Computed values

| Compound | Symmetry | Case | Method | Remark | Result |
|---|---|---|---|---|---|
| interstitial Ag in a-SiCN:H with 39 at.% H | - | charge 0, mean over cells | r²SCAN | the glass is a bond-switching model | Q<sub>Bader</sub>(Ag) at the initial minimum of the migration path 0.07 e; M<sub>tot</sub> (initial state of migration) 1 μ_B; d<sub>NN</sub>(Ag) in the initial state of migration 2.31 Å; strain energy of the glass in the initial state of migration 0.34 eV |
| niobium carbide (NbC) | Fm-3m | interstitial Ag (Ag<sub>i</sub>) diffusion | r²SCAN | - | Bader charge on Ag in the most stable configuration -0.58 e; m_Ag, lowest-energy state 0 μ_B; defect relaxation volume in the ground state 21.4 Å3; minimum Ag-C distance in the ground state 2.19 Å; minimum Ag-Nb distance in the ground state 2.49 Å |
| TiTaN2 | I41/amd | added Ag atom, an ordered alloy, having taken the site of one N, which it pushed off | r²SCAN | - | QTAIM atomic charge q(Ag) -0.62 e; Ag site moment, m(Ag) 0 μ_B; relaxation volume 27.9 Å3; minimum Ag-N distance 1.98 Å; minimum Ag-Ta distance 2.41 Å; minimum Ag-Ti distance 2.46 Å |
| niobium disilicide (NbSi<sub>2</sub>) | P6<sub>2</sub>22 | Ag in an interstitial position | r²SCAN | - | QTAIM atomic charge q(Ag) -1.56 e; Ag site moment, m(Ag) 0 μ_B; relaxation volume 25.6 Å3; minimum Ag-Si distance 2.26 Å; minimum Ag-Nb distance 2.74 Å |
| amorphous La<sub>2</sub>Si<sub>2</sub>O<sub>7</sub> with one added Ag atom | - | charge -1, mean over cells' lowest sites | r²SCAN | a learned potential made the glass | electrons lost by Ag according to Bader charge analysis -0.24 e; total magnetisation 0.0 μ_B |
| ruthenium monosilicide (RuSi) | Pm-3m | Ag dopant on a Si site | r²SCAN | - | QTAIM atomic charge q(Ag) -0.01 e; Ag site moment, m(Ag) 0 μ_B; relaxation volume 4.7 Å3; minimum Ag-Ru distance 2.64 Å; minimum Ag-Si distance 2.89 Å |
| an extra Ag atom in hydrogenated amorphous silicon nitride (SiN:H) with 20% H | - | charge 0, mean over cells' lowest sites | r²SCAN | the glass is a bond-switching model | electrons lost by Ag according to Bader charge analysis 0.21 e; total magnetisation 1 μ_B |